Simulation summary

GGA-PBEsol run on Nb5Zn in P4/mmm, on the lattice of Zr5Zn (remark: doubtful: a control may not isolate what it is meant to, or may not be quite as described) finished: DOS near EF (about ±0.2 eV) = 1.465 states/eV per atom
MS2 run on CaBiSe2F in P4/nmm, No. 129 finished: photon energy at which the absorption coefficient reaches 10 μm⁻¹ = 0.981 eV, power reflection coefficient at 589 nm = 48.42 %, real part of the complex refractive index at 589 nm = 2.678, k at 589 nm = 2.691, real part of the complex refractive index at 193 nm = 1.540, k at 193 nm = 1.700